DFT results

| formula | system | method | cation relaxation energy (E$_{relaxed}$ − E$_{neutral}$ geometry) [eV] | change in anion energy upon geometry optimization from the neutral structure [eV] |
|---|---|---|---|---|
| gaseous RhCp(CO)(py) | name: carbonyl(cyclopentadienyl)(pyridine)rhodium | ωB97M-V//ωB97X-D3(BJ) | -0.28 | -0.17 |